First-principles data

Crystal; Space group; System; Theory; Remark; Result
AgIn₄AlSe₈; No. 111; neutral V_{Se} (next to 1 Al and 2 In), 28 atoms per supercell; r2SCAN; -; "average outward movement of the atoms coordinating the defect site 0.185 Å; displacement d_max of the most displaced host atom 1.647 Å"
RuPt₃; -; (110) slab, film thickness ~10 Å, {100}-oriented with respect to the parent cubic axes, Au in place of the outermost Pt; PBEsol+DMFT; -; "largest long-lived d-shell local moment in the paramagnetic state 0.992 μB; maximum short-time (τ = 0) d-shell moment 1.832 μB; ratio of the quasiparticle effective mass to the band mass 1.493"
WCrMn₄; No. 216; Re_{W}, substitution level 1/4; HSE06; -; ΔE_sub -0.4 eV
cubic K3Bi; Fm-3m; Se substituting for Bi, 1 in 8; r2SCAN+D4; doubtful; ΔE_sub -0.7 eV
Pt₃Ni; -; (100) slab, ~8 Å thick, outermost Ni replaced by Co; HISS; doubtful: the cells may be in different spin or electronic states, so their differences needn't come from the stated change; work function 5.4 eV
NaLiInGaS₄; No. 82; -; PBEsol; -; elastic Debye temperature θ_D 241.7 K
zincblende magnesium telluride; -; Ag_{Mg}, substitution level 1/27; PBEsol; doubtful; "cell spin magnetic moment 0.221 μB; largest on-site spin moment 0.026 μB"
BaSr₂Ru₃O₉; No. 160; -; MS1; doubtful: it includes the strain energy of another functional's geometry; ΔE_mix vs. R-3m BaRuO₃ and R-3m SrRuO₃ 3.052 meV/atom
LaIrZn; No. 62; neutral La_{Ir}, 24 atoms per supercell; PBEsol; -; density of states within about 0.4 eV of the Fermi energy 0.595 states/eV per atom
MoWRu4Ni4; Amm2; -; PBEsol; -; average volume per atom 13 Å^3/atom
YZnPS; R-3m; sheet, 1 layer; r2SCAN+D3(BJ); -; electron affinity (EA) 5.0 eV
Si₂GeSn; No. 40; C_{Ge}, substitution level 1/8; HSE06; doubtful: it includes the strain energy of another functional's geometry; ΔE_sub 2.3 eV
ThNiAl; No. 157; Ge_{Al}, substitution level 1/9; r2SCAN; -; density of states within about 0.4 eV of the Fermi energy 0.533 states/eV per atom
SrLa2Ag2Al7; C2/m; neutral Al vacancy (6-fold site), 36-atom cell, from the pure elements; PET-OMAD-S (machine-learned potential); -; formation enthalpy 1.2 eV
RuPtAl₄ (11-20); No. 166; 6.2 Å thick; PBEsol; -; calculated bandgap 0.0 eV
Yb₄Rh₇As₆; No. 229; -; PBEsol; -; largest on-site spin moment 0.231 μB
CaIn₆Sn; No. 123; Cd_{In} (site 1 of 2), substitution level 1/24; N12; doubtful; density of states within about 0.4 eV of the Fermi energy 0.427 states/eV per atom
AuCu₂SiS₄ (1 0 0); No. 121; 13.4 Å thick; r2SCAN+SOC; doubtful: it includes the strain energy of another functional's geometry; specific surface energy 0.5 J/m^2
Pb₂SSe; No. 6; neutral V_{S} (site 2 of 3), relative to the pure elements, supercell of 24 atoms; HSE06; doubtful: it includes the strain energy of another functional's geometry; formation enthalpy 2.4 eV
Hf₂ZrTiSe₈; No. 10; -; PET-OMat-S (machine-learned potential); doubtful: it includes the strain energy of another functional's geometry; ΔE_f -1.3 eV/atom
Sc₂Zr₂N₃; -; (001) slab, ~11 Å thick, indexed on the ordered crystal's axes, outermost Zr replaced by Sn; HSE06; -; calculated bandgap 0.0 eV
Ga₂Al₂NP₃ (11-20); No. 160; 9.2 Å thick; r2SCAN; -; E_vac − E_VBM 5.5 eV
IrNi₅ (0 1 0); No. 8; 6.4 Å thick; HSE06; -; net magnetization 0.9 μB per atom
Cu₄ZnCoPb₂Se₈; No. 38; -; r2SCAN; doubtful: it includes the strain energy of another functional's geometry; ΔE_mix vs. I-42m Cu₂CoPbSe₄ and I-42m Cu₂ZnPbSe₄ 2.099 meV/atom
Ga₆PAs₅ (0 1 0); No. 8; 11.9 Å thick; PET-OMat-S+D3(BJ) (machine-learned potential); -; specific surface energy 0.8 J/m^2
Ti4TaAl5; P2/m; neutral Ti-on-Al antisite (site 1 of 3), 30-atom cell, from the pure elements; r2SCAN; -; formation enthalpy 1.0 eV
SrMnF6; R-3m; (11-20) surface, 3.6 Å film; HSE06; -; "mean nearest-neighbor separation 1.896 Å; film thickness measured between the outermost atomic centers 2.473 Å; minimum distance between any two atoms 1.802 Å"
LiH₂SeI; No. 51; neutral Liᵢ, 40 atoms per supercell; r2SCAN; -; displacement d_max of the most displaced host atom 1.292 Å
Y₅Ga₃Ge; No. 8; -; r2SCAN; -; "calculated density 5.461 g cm⁻³; mean nearest-neighbor separation 2.821 Å; lattice parameter a 10.89 Å; lattice constant b 4.388 Å; unit cell dimension c 9.957 Å; β (conventional cell) 111.9 degrees"
CdInAlSe₄; No. 82; Cl_{Se}, substitution level 1/20; PBEsol; -; ΔE_sub 0.2 eV
Y₄IrAg₃ (1 1 0); No. 123; 7.4 Å thick; r2SCAN+rVV10; -; specific surface energy 1.3 J/m^2
Ti₂WAl; No. 225; Nb_{Ti}, substitution level 1/16; HSE06; -; density of states within about 0.4 eV of the Fermi energy 0.490 states/eV per atom